Computed values

When Al₂S₃ [R3̄c] is calculated with hybrid DFT (HSE06), the energy of formation is -1.17 eV/atom. In the lab, Al2S3 (P61) shows a formation enthalpy of -172.9 kcal/mol, or -1.5 eV/atom (298 K, combustion microbomb calorimetry).
When TiTaN2 [P63/mmc] is calculated with r²SCAN+rVV10, the shear modulus is 193 GPa and the Young's modulus is 483 GPa.
When B₅As₄P [I4̄] (temperature: 300) is calculated with Boltzmann equation in PET-MAD, on a structure that the potential relaxed and DFT didn't, the mean lattice thermal conductivity at 300 K by the Boltzmann equation in a learned potential is 258.14 W/(m K), the lattice thermal conductivity in its best direction at 300 K by the Boltzmann equation in a learned potential is 260.47 W/(m K), the lattice thermal conductivity in its worst direction at 300 K by the Boltzmann equation in a learned potential is 256.98 W/(m K), the ratio of the best direction's lattice thermal conductivity to the worst's at 300 K by the Boltzmann equation in a learned potential is 1.01, the mean lattice thermal conductivity with one isotope of each element at 300 K by the Boltzmann equation in a learned potential is 268.17 W/(m K) and the mean width of the phonons, as a share of their frequency, at 300 K by the Boltzmann equation in a learned potential is 0.11 %.
When LiAg₄ [I4/mmm] is calculated with DFT (r2SCAN), the shear modulus is 22 GPa and the Young's modulus is 61 GPa.
When CoAl₄ [Cmmm] is calculated with DFT (r2SCAN), the calculated band gap is 0.00 eV.
When LiYS₂ [R3̄m] is calculated with DFT (r2SCAN), the net moment is 0.00 μB/atom.
We ran hybrid DFT (HSE06) on PSe [P21/c] and found that its calculated least direct gap is 2.97 eV.
When CdSn2O5 [Cmcm] is calculated with hybrid DFT (HSE06), the calculated band gap is 2.14 eV.